Calculated properties

According to r2SCAN+rVV10, the (331) surface of ScTaRu2 (Fm-3m) has a γ_surf of 3.0 J m-2.